Simulation summary

We ran r²SCAN+rVV10 on CdN2Sn in R-3m and found that its crystal density is 8.52 g/cc, its energy above the convex hull of competing phases is 167 meV/atom and its E_coh is 3.43 eV/atom.

We ran DFT-r2SCAN on AlIrO6Sr2 in Fm-3m and found that its crystal density is 7.11 g/cc, its energy above the convex hull of competing phases is -12 meV/atom, its E_coh is 5.61 eV/atom and its N(EF) is 0.28 per eV per atom.

When FePoZr in F-43m is calculated with DFT-r2SCAN, the crystal density is 9.92 g/cc, the energy above the convex hull of competing phases is 405 meV/atom and the E_coh is 4.26 eV/atom.

When Cu7Mn in C2/m is calculated with DFT-r2SCAN, the crystal density is 8.77 g/cc, the energy above the convex hull of competing phases is 6 meV/atom, the E_coh is 3.83 eV/atom and the N(EF) is 0.32 per eV per atom.

We ran DFT-r2SCAN on CsBa2Pd2Si15 in R3 and found that its crystal density is 4.06 g/cc, its energy above the convex hull of competing phases is 61 meV/atom, its E_coh is 4.37 eV/atom and its N(EF) is 0.38 per eV per atom.

When Cs2Nd3Te6Tl in C2/m is calculated with r²SCAN+rVV10, the crystal density is 5.84 g/cc and the energy above the convex hull of competing phases is 13 meV/atom.

We ran DFT-r2SCAN on Cs2S4SiSr in I-42m and found that its crystal density is 3.37 g/cc, its energy above the convex hull of competing phases is 128 meV/atom and its E_coh is 3.95 eV/atom.

We ran DFT-r2SCAN on B2HfTaW in Amm2 and found that its crystal density is 14.69 g/cc, its energy above the convex hull of competing phases is 80 meV/atom, its E_coh is 7.58 eV/atom and its N(EF) is 0.34 per eV per atom.

When AuGaZr in F-43m is calculated with DFT-r2SCAN, the crystal density is 9.67 g/cc and the E_coh is 4.63 eV/atom.

When CrNdO6Te in P-31c is calculated with r²SCAN+U, the crystal density is 5.94 g/cc and the energy above the convex hull of competing phases is -20 meV/atom.

We ran DFT-PBEsol on Cu2Li19Si8Zn3 in P-4 and found that its crystal density is 2.67 g/cc, its energy above the convex hull of competing phases is 16 meV/atom and its N(EF) is 0.23 per eV per atom.

We ran vdW-DF3-opt2 on Pt5TeSe3 in P3m1 and found that its crystal density is 12.26 g/cc, its energy above the convex hull of competing phases is 113 meV/atom and its N(EF) is 0.58 per eV per atom.

We ran DFT-r2SCAN on BaSb2Se4Te6 in C222_1 (NM calculation) and found that its crystal density is 5.03 g/cc and its E_coh is 2.69 eV/atom.

When Mo5P4Si in P-6m2 is calculated with DFT-r2SCAN, the crystal density is 7.23 g/cc, the energy above the convex hull of competing phases is 25 meV/atom, the E_coh is 5.26 eV/atom and the N(EF) is 0.46 per eV per atom.

We ran DFT-r2SCAN on 2H-SiC in P63mc and found that its crystal density is 3.22 g/cc, its energy above the convex hull of competing phases is -290 meV/atom and its E_coh is 6.43 eV/atom. In experiments on it, the density is 3.2187 g/cm³ (2H, 298 K, from lattice parameters). In experiments on SiC (phase not stated), the cohesive energy is 283 kcal/mol, or 6.14 eV per atom (heat of vaporization).

When smithite (AgAsS2) in C2/c is calculated with r²SCAN+rVV10, the crystal density is 4.92 g/cc, the energy above the convex hull of competing phases is 14 meV/atom and the E_coh is 3.26 eV/atom. In experiments on AgAsS2 (C2/c), the density is 4.926 g/cm³ (smithite, calculated from measured cell, X-ray).

We ran DFT-r2SCAN on CoLaO6PbRu in Pc and found that its crystal density is 8.13 g/cc, its energy above the convex hull of competing phases is 47 meV/atom and its E_coh is 5.35 eV/atom.

When In2Ir in Fddd is calculated with DFT-r2SCAN, the crystal density is 11.69 g/cc, the energy above the convex hull of competing phases is 29 meV/atom, the E_coh is 4.23 eV/atom and the N(EF) is 0.49 per eV per atom.

We ran DFT-r2SCAN on K2Pt2Ge in C2/c and found that its crystal density is 7.37 g/cc, its energy above the convex hull of competing phases is 7 meV/atom, its E_coh is 3.78 eV/atom and its N(EF) is 0.23 per eV per atom.

We ran DFT-r2SCAN on ordered In0.25Ga0.75N in P-4m2 and found that its crystal density is 6.37 g/cc, its energy above the convex hull of competing phases is 44 meV/atom and its E_coh is 4.21 eV/atom.

When TiTaB2 in Pmmm is calculated with DFT-r2SCAN, the crystal density is 9.48 g/cc, the energy above the convex hull of competing phases is 64 meV/atom, the E_coh is 7.11 eV/atom and the N(EF) is 0.28 per eV per atom.

When Li2Ga3AsTe4 in Cmc21 is calculated with r²SCAN+rVV10, the crystal density is 4.84 g/cc, the energy above the convex hull of competing phases is 31 meV/atom and the E_coh is 3.17 eV/atom.

We ran r²SCAN+rVV10 on CN2Zn in I-42d and found that its crystal density is 3.42 g/cc, its energy above the convex hull of competing phases is -121 meV/atom and its E_coh is 4.91 eV/atom.

When DyWN3 in Pna21 is calculated with DFT-r2SCAN, the crystal density is 10.75 g/cc and the energy above the convex hull of competing phases is 7 meV/atom.

When Ga2GeAs2 in R3m is calculated with DFT-r2SCAN, the crystal density is 5.27 g/cc, the energy above the convex hull of competing phases is 17 meV/atom and the E_coh is 3.41 eV/atom.

We ran DFT-PBEsol on AlO4Ti2 in Fd-3m and found that its crystal density is 4.40 g/cc, its energy above the convex hull of competing phases is 96 meV/atom and its N(EF) is 0.47 per eV per atom.

We ran SCAN on AlRuSc2 in P4/mmm and found that its crystal density is 5.09 g/cc and its N(EF) is 0.37 per eV per atom.

We ran optB86b-vdW on LaMgSb2 in Pbcm and found that its crystal density is 6.02 g/cc and its N(EF) is 0.193 per eV per atom.

We ran r²SCAN+rVV10 on Ag3Sn in Pm-3m and found that its crystal density is 9.93 g/cc, its energy above the convex hull of competing phases is 25 meV/atom, its E_coh is 3.22 eV/atom and its N(EF) is 0.29 per eV per atom. As measured, Ag3Sn (Cu3Ti type (oP8), Pmmn) has a density of 9.93 g/cm³.

We ran r²SCAN+rVV10 on S4Sc2Sr in Pnma and found that its crystal density is 3.38 g/cc, its energy above the convex hull of competing phases is -48 meV/atom and its E_coh is 5.58 eV/atom.

When As2SiTe4 in R-3m is calculated with r²SCAN+D4, the crystal density is 6.07 g/cc, the energy above the convex hull of competing phases is 124 meV/atom and the N(EF) is 0.029 per eV per atom.

We ran DFT-r2SCAN on Au2KTl in Pmma and found that its crystal density is 9.95 g/cc, its energy above the convex hull of competing phases is 35 meV/atom, its E_coh is 2.68 eV/atom and its N(EF) is 0.43 per eV per atom.